Simulation summary

We ran GGA-PBEsol on tetragonal HfTi₂N₂O (space group I4mm) and found that its density of states within about 0.2 eV of the Fermi level is 0.463 states/eV per atom.

We ran AM05 on monoclinic bismuth oxide ((010) in-plane biaxial strain of +1.5%) and found that its hole mass (harmonic mean over directions) is 1.193 m_e.

When NbP (NbP type, room-temperature phase, I41md) at ambient pressure is measured, a = 3.325, c = 11.38 Å. When NbP (tetragonal, I41md) at ambient pressure is measured, the density is 6.54 g/cm³ (theoretical density). When tetragonal niobium phosphide (space group I4₁md) (at 6 GPa) is calculated with GGA-PBEsol, the lattice constant a is 3.294 Å, the lattice constant c is 11.15 Å, the density is 6.805 g/cm³, the mean distance to the nearest neighbour is 2.495 Å, the shortest distance from P to its first shell of neighbours is 2.495 Å and the longest distance from P to its first shell of neighbours is 2.501 Å.

We ran HSE06@PBE on orthorhombic strontium zirconate (space group Pnma) ((001) in-plane biaxial strain of +1.5%) and found that its calculated band gap is 5.62 eV.

When SiGe (space group P63mc) is calculated with GGA-PBE, the volume is 22.1 Å³ per atom.

We ran GGA-PBE on Sb2RuFeO6 (space group C2/m) and found that its shortest distance from Fe to its first shell of neighbours is 1.998 Å and its longest distance from Fe to its first shell of neighbours is 2.039 Å.

When hexagonal yttrium orthoferrite (space group P6₃/mmc) is calculated with HSE (remark: not the ground state), the net magnetic moment is 1.00 μB per atom.

We ran GGA-PBE on Ti4MnAs (space group P4/mcc) and found that its net magnetic moment is 0.00 μB per atom.

When hexagonal ordered Ge₁.₅Si₁.₅N₄ (space group P6̄) ((0001) in-plane biaxial strain of +1.2%) is calculated with GGA-PBEsol, the energy relative to the unstrained cell is 4.719 meV/atom and the mean in-plane stress, positive in tension is 5.469 GPa.

We ran GGA-PBE on Cr9Os5Pt (space group Cmm2) and found that its net magnetic moment is 0.03 μB per atom.

We ran r²SCAN on L12 Ni₃Ge (space group Pm3̄m) and found that its Poisson's ratio (Hill average) is 0.305, its longitudinal speed of sound in a polycrystal is 6.048 km/s, its transverse speed of sound in a polycrystal is 3.202 km/s and its elastic Debye temperature is 478.3 K.

We ran r²SCAN on monoclinic BaSnS₂ (space group P2₁/c) (uniaxial [010] strain of -1%) and found that its mean electron effective mass is 0.72 electron masses.